Computed values

Q: What does optB88-vdW on rev-vdW-DF2 geometries give for an ordered monolayer of the carboxylic acid C12H24O2 (R-COOH → RCOO* + ½ H2, R = undecyl) on clean Ni(111) (remark: this kind of calculation missed its lab check)?
A: The packing density with the lowest energy per molecule among 3.85, 4.81 and 5.5 is 4.81 molecules/nm².

Task: estimate the rev-vdW-DF2 result for an ordered monolayer of the phosphonic acid C7H9O3P (R-PO(OH)2 → RPO3H* + ½ H2, R = benzyl) on bare Ta(110) (remark: this kind of calculation missed its lab check).
Answer: packing density with the lowest energy per molecule among 3.72, 4.35 and 5.21 3.72 molecules/nm²

Q: What does BEEF-vdW on rev-vdW-DF2 geometries give for an ordered monolayer of C6H6O (R-OH → RO* + H*, R = phenyl, H* on a surface anion) on bare La$_{2}$O$_{3}$(0001) in its hexagonal polymorph (remark: this kind of calculation missed its lab check; at one density or more, includes a rearrangement of the surface)?
A: The packing density with the lowest energy per molecule among 2.99, 3.74 and 4.99 is 3.74 molecules/nm².

Q: What does rev-vdW-DF2 give for an ordered monolayer of the thiol C6H6S (R-SH → RS* + H*, R = phenyl, H* on a surface anion) on clean (10-10) facet of GaN (remark: this kind of calculation missed its lab check)?
A: The packing density with the lowest energy per molecule among 2.43, 3.04 and 4.06 is 2.43 molecules/nm².

Q: What does BEEF-vdW on rev-vdW-DF2 geometries give for an ordered monolayer of the alcohol C10H5F17O (R-OH → RO* + H*, R = 1H,1H,2H,2H-perfluorodecyl, H* on a surface anion) on pristine (110) surface of rutile TiO$_{2}$ (remark: this kind of calculation missed its lab check; sensitive to the slab's thickness; at one density or more, protons moved, so the layer isn't quite the equation's product)?
A: The packing density with the lowest energy per molecule among 2.09, 2.61 and 3.49 is 3.49 molecules/nm².

Q: What does rev-vdW-DF2 give for an ordered monolayer of the alcohol C18H38O (R-OH → RO* + ½ H2, R = octadecyl) on clean Cu(100) (remark: this kind of calculation missed its lab check)?
A: The packing density with the lowest energy per molecule among 3.94, 4.51 and 5.26 is 4.51 molecules/nm².

Q: What does BEEF-vdW on rev-vdW-DF2 geometries give for an ordered monolayer of the carboxylic acid C7H5F9O2 (R-COOH → RCOO* + H*, R = 1H,1H,2H,2H-perfluorohexyl, H* on a surface anion) on clean alpha-Al$_{2}$O$_{3}$ (0001) (remark: this kind of calculation missed its lab check; at one density or more, includes a rearrangement of the surface; at one density or more, a surface atom has sunk, which raises the work function, and another form may be as low)?
A: The packing density with the lowest energy per molecule among 2.04, 2.56 and 3.41 is 3.41 molecules/nm².

Q: What does BEEF-vdW on rev-vdW-DF2 geometries give for an ordered monolayer of the phosphonic acid C2H7O3P (R-PO(OH)2 → RPO3H* + ½ H2, R = ethyl) on bare Ir(111) (remark: this kind of calculation missed its lab check)?
A: The packing density with the lowest energy per molecule among 3.93, 4.49 and 5.24 is 3.93 molecules/nm².

Task: estimate the optB88-vdW on rev-vdW-DF2 geometries result for an ordered monolayer of the aminosilane C8H21NSi (O-H* + R-SiMe2(NMe2) → O-SiMe2R* + HNMe2, R = butyl) on hydroxylated rutile SnO2(110), with 4.7 terminal OH and 4.7 bridging OH per nm² (remark: this kind of calculation missed its lab check; sensitive to the slab's thickness).
Answer: grafting density that minimizes the energy per molecule (candidates 2.33 and 3.11) 2.33 molecules/nm²

Task: estimate the rev-vdW-DF2 result for an ordered monolayer of the carboxylic acid C12H24O2 (R-COOH → RCOO* + H*, R = undecyl, H* on a surface anion) on wurtzite ZnO, clean (10-10) surface (remark: this kind of calculation missed its lab check).
Answer: packing density with the lowest energy per molecule among 2.98, 3.98 and 4.47 2.98 molecules/nm²

Task: estimate the optB88-vdW on rev-vdW-DF2 geometries result for an ordered monolayer of the phosphonic acid C12H27O3P (R-PO(OH)2 → RPO3* + H2, R = dodecyl) on clean Al(111) (remark: this kind of calculation missed its lab check; at one density or more, the molecules pull a cation off the surface, and may etch it).
Answer: packing density with the lowest energy per molecule among 3.63, 4.15 and 4.84 4.84 molecules/nm²

Q: What does r2SCAN+rVV10 on rev-vdW-DF2 geometries give for an ordered monolayer of the thiol C8H18S (R-SH → RS* + ½ H2, R = octyl) on bare tetragonal W$_{2}$N(001), of the β-Mo$_{2}$N type (remark: this kind of calculation missed its lab check)?
A: The grafting density that minimizes the energy per molecule (candidates 3.64 and 5.46) is 5.46 molecules/nm².

Q: What does r2SCAN+rVV10 on rev-vdW-DF2 geometries give for an ordered monolayer of the carboxylic acid C12H22O2 (R-COOH → RCOO* + H*, R = undec-10-enyl, H* on a surface anion) on clean (10-10) facet of AlN (remark: this kind of calculation missed its lab check)?
A: The packing density with the lowest energy per molecule among 2.59, 3.24 and 4.32 is 3.24 molecules/nm².

Q: What does optB88-vdW on rev-vdW-DF2 geometries give for an ordered monolayer of the amine C12H27N (R-NH2 → RNH2*, R = dodecyl) on bare CoSi2(111), ending in a Si-Co-Si trilayer (remark: this kind of calculation missed its lab check; at one density or more, not every molecule is bonded to the surface)?
A: The packing density with the lowest energy per molecule among 3.28, 4.1 and 5.47 is 3.28 molecules/nm².

Task: estimate the BEEF-vdW on rev-vdW-DF2 geometries result for an ordered monolayer of the phosphonic acid C11H25O3P (R-PO(OH)2 → RPO3H* + ½ H2, R = undecyl) on clean (110) facet of NiAl (remark: this kind of calculation missed its lab check).
Answer: grafting density that minimizes the energy per molecule (candidates 3.46 and 4.33) 4.33 molecules/nm²

Q: What does optB88-vdW on rev-vdW-DF2 geometries give for an ordered monolayer of the carboxylic acid C12H24O3 (R-COOH → RCOO* + ½ H2, R = 11-hydroxyundecyl) on clean W(110) (remark: this kind of calculation missed its lab check; at one density or more, a carboxylate has bent over, and binds through its carbon too)?
A: The packing density with the lowest energy per molecule among 3.54, 4.04 and 4.72 is 3.54 molecules/nm².

Q: What does optB88-vdW on rev-vdW-DF2 geometries give for an ordered monolayer of the carboxylic acid C13H23F3O2 (R-COOH → RCOO* + ½ H2, R = 12,12,12-trifluorododecyl) on clean Co(0001) (remark: this kind of calculation missed its lab check)?
A: The packing density with the lowest energy per molecule among 3.17, 3.81 and 4.76 is 4.76 molecules/nm².

Q: What does rev-vdW-DF2 give for an ordered monolayer of the alkene C13H24 (Si-H* + R-CH=CH2 → Si-CH2CH2R*, R = undec-10-enyl) on Si(111), with one H on each top Si atom (remark: this kind of calculation missed its lab check)?
A: The packing density with the lowest energy per molecule among 3.13, 3.91 and 5.21 is 3.91 molecules/nm².

Task: estimate the optB88-vdW on rev-vdW-DF2 geometries result for an ordered monolayer of the phosphonic acid C4H11O3P (R-PO(OH)2 → RPO3H* + ½ H2, R = butyl) on clean Rh(111) (remark: this kind of calculation missed its lab check).
Answer: packing density with the lowest energy per molecule among 3.22, 4.02 and 4.6 3.22 molecules/nm²

Task: estimate the optB88-vdW on rev-vdW-DF2 geometries result for an ordered monolayer of the carboxylic acid C12H24O3 (R-COOH → RCOO* + ½ H2, R = 11-hydroxyundecyl) on clean (100) facet of TiN (remark: this kind of calculation missed its lab check).
Answer: packing density with the lowest energy per molecule among 3.2, 3.74 and 4.48 4.48 molecules/nm²

Q: What does r2SCAN+rVV10 on rev-vdW-DF2 geometries give for an ordered monolayer of the silanetriol C10H7F17O3Si (O-H* + R-Si(OH)3 → O-Si(OH)2R* + H2O, R = 1H,1H,2H,2H-perfluorodecyl) on α-quartz SiO2(10-10) with 7.6 vicinal silanols per nm² (remark: this kind of calculation missed its lab check; the silanes aren't cross-linked)?
A: The grafting density that minimizes the energy per molecule (candidates 2.55 and 3.82) is 3.82 molecules/nm².

Q: What does rev-vdW-DF2 give for an ordered monolayer of the carboxylic acid C19H38O2 (R-COOH → RCOO* + ½ H2, R = octadecyl) on bare WC(0001), ending in W (remark: this kind of calculation missed its lab check; at one density or more, a carboxylate has bent over, and binds through its carbon too)?
A: The packing density with the lowest energy per molecule among 3.9, 4.55 and 5.47 is 5.47 molecules/nm².

Q: What does BEEF-vdW on rev-vdW-DF2 geometries give for an ordered monolayer of the phosphonic acid C11H23O3P (R-PO(OH)2 → RPO3H* + H*, R = undec-10-enyl, H* on a surface anion) on bare (-111)-oriented monoclinic ZrO$_{2}$ surface (remark: this kind of calculation missed its lab check; at one density or more, a proton has passed between the heads, so the equation gives their average form; at one density or more, protons moved, so the layer isn't quite the equation's product)?
A: The grafting density that minimizes the energy per molecule (candidates 2.25 and 4.51) is 2.25 molecules/nm².

Task: estimate the r2SCAN+rVV10 on rev-vdW-DF2 geometries result for an ordered monolayer of the phosphonic acid C18H39O3P (R-PO(OH)2 → RPO3* + H2, R = octadecyl) on clean Ru(0001) (remark: this kind of calculation missed its lab check).
Answer: packing density with the lowest energy per molecule among 3.17, 3.97 and 4.54 4.54 molecules/nm²